Calculated properties

amorphous InGaZnO4 of low density (5.53 g/cm³), 11 O atoms (those within 4 Å of the defect) at an O vacancy holding one H (charge -1; as H on metal; the missing O was bonded to 1 Ga and 2 Zn; nearest metals Ga at 1.6 Å, Zn at 2.4 Å, Zn at 2.8 Å, Zn at 3.3 Å and Ga at 3.3 Å)
functional: r2SCAN meta-GGA
remark: not checked against measurements; a learned potential made the glass; metals trap two of the electrons, and in HSE06 such forms are almost never as stable as charge +1; without the cell's charged background, about 0.2 eV higher per unit of positive charge
average initial-state O 1s core-level binding energy shift relative to the same atoms in the defect-free structure: -0.14 eV